At the vdW-DF-cx level, ordered Ge0.5Sn0.5O [No. 28] (remark: doubtful: it includes the strain energy of another functional's geometry) shows a formation energy per atom of -1.25 eV/atom. At the DFT (r2SCAN) level, CGeSi4 [No. 44] (remark: doubtful: it includes the strain energy of another functional's geometry) shows a formation energy per atom of 0.27 eV/atom. According to revPBE, Rh2AuAg [No. 10] has a formation energy per atom of 0.23 eV/atom. According to DFT (r2SCAN), CsGeBrI2 [No. 8] (remark: doubtful: it includes the strain energy of another functional's geometry) has a formation energy per atom of -1.16 eV/atom. According to DFT (r2SCAN), ordered Hg0.5Cd0.5Te [No. 115] (remark: doubtful: it includes the strain energy of another functional's geometry) has a formation energy per atom of -0.37 eV/atom. At the revTPSS level, TiVO4 [No. 31] (remark: doubtful: it includes the strain energy of another functional's geometry) shows a formation energy per atom of -2.61 eV/atom. According to DFT-PBE, Al3PNSb [No. 156] has a formation energy per atom of -0.27 eV/atom. According to DFT-PBE, YScIn2N4 [Pmmm] has a formation energy per atom of -0.93 eV/atom. At the DFT-PBEsol level, CoCdB2 [No. 38] shows a formation energy per atom of 0.28 eV/atom. According to DFT (LDA), In4PAs2Sb [Pm] has a formation energy per atom of -0.16 eV/atom. According to optB86b-vdW, WVC2 [No. 25] has a formation energy per atom of -0.18 eV/atom. According to DFT-PBE, FeZn2Al3 [No. 167] has a formation energy per atom of -0.07 eV/atom. According to revPBE, Sn2Si3C4Ge [No. 160] (remark: doubtful: it includes the strain energy of another functional's geometry) has a formation energy per atom of 0.46 eV/atom. According to DFT (LDA), Ag2PbPBr [No. 65] has a formation energy per atom of 0.04 eV/atom. According to DFT (LDA), RhCoCu4Al6 [P2/m] (remark: doubtful: it includes the strain energy of another functional's geometry) has a formation energy per atom of -0.30 eV/atom. At the DFT (r2SCAN) level, Be5ZnO6 [Cm] (remark: doubtful: it includes the strain energy of another functional's geometry) shows a formation energy per atom of -2.67 eV/atom.